DFT results

1. GeMoSi3W (010) surface in Cmcm, t_film = 4.0 Å: DFT (r2SCAN) mean distance to the nearest neighbour 2.484 Å, distance between the film's outermost nuclei 2.801 Å, shortest distance between two atoms 2.395 Å
2. antimony thiophosphate (110) surface in C222_1, t_film = 10.9 Å: DFT-LDA (remark: doubtful: the cells may differ in a second way, such as a distortion that only some of them made, so their differences needn't come from the stated change) computed smallest direct gap 1.983 eV
3. Ba2CoReO6 in Fm-3m, Ta substituting for Re, 1 in 4: DFT (PBEsol) (remark: not the ground state) net spin moment of the cell 10 μB, largest spin moment on one atom 2.478 μB
4. Bi2Pd in Pa-3, Pb substituting for Bi, 1 in 16: hybrid DFT (HSE06) substitution energy 0.17 eV
5. Hf4SSe9Zr in P3m1, neutral Hf-site vacancy (VHf) (site 1 of 4), 45-atom simulation cell: r2SCAN+D3(BJ) (remark: doubtful: the moment doesn't fit the electron count, so bands are partly filled on this k-mesh) net spin moment of the cell 2.25 μB, largest spin moment on one atom 0.298 μB
6. AuCuInSn3 in P3m1, neutral In vacancy (next to 1 Au, 1 Cu and 6 Sn), 36-atom cell, from the pure elements: SevenNet-l3i5 (machine-learned potential) formation energy 0.37 eV
7. La4PSbAs2 in Cmmm: DFT-LDA (remark: doubtful: it includes the strain energy of another functional's geometry) energy of mixing from La4PAs3 and La4PSb3 in the Cmmm structure 6.556 meV/atom
8. Ru2Ir2CuAl3 in R-3m, (11-20) surface, 4.2 Å film: DFT (PBEsol) work function 4.89 eV